DFT results

tetragonal P42/nmc Hf0.5Zr0.5O2, epitaxially strained to the (101) plane of the polar phase at -1% biaxial strain, in its own lowest-energy orientation, single Hf16Zr16O64 SQS by DFT (PBEsol) (remark: the same calculation in r2SCAN+rVV10 missed its lab check) -> relative energy (polar Pca2_1 film = 0) 52.4 meV per formula unit
tetragonal (P42/nmc) Hf0.5Zr0.5O2 with Zn on 3.12% of the cation sites and compensating vacancies on 1.56% of the O sites, clamped to the polar phase's (001) plane at 0% biaxial strain, in its own lowest orientation, one quasi-random Zr16Hf15ZnO63 cell by r2SCAN+rVV10 (remark: this method missed its lab check) -> relative energy (polar Pca2_1 film = 0) 38.8 meV per formula unit
HfO2 in the tetragonal P42/nmc structure with In replacing 6.25% of the cations, charge-balanced by vacancies on 1.56% of the O sites, epitaxially strained to the (111) plane of the polar phase at 0% biaxial strain, in its own lowest-energy orientation, single Hf30In2O63 SQS by DFT (PBEsol) (remark: the same calculation in r2SCAN+rVV10 missed its lab check; the tetragonal cell is distorted, and is tetragonal only on average) -> relative energy (polar Pca2_1 film = 0) 44.5 meV per formula unit
ZrO2, polar orthorhombic phase (Pca21), in-plane cell vectors of the polar phase's (011) plane scaled by -1% biaxial strain, own orientation of lowest energy by DFT (PBEsol) (remark: not checked against measurements) -> relative energy (polar Pca2_1 film = 0) 0.0 meV per formula unit